SG4 gives Ag8In2Sb in C2/m an average DOS within approximately ±0.4 eV of the Fermi level of 0.260 states/eV per atom.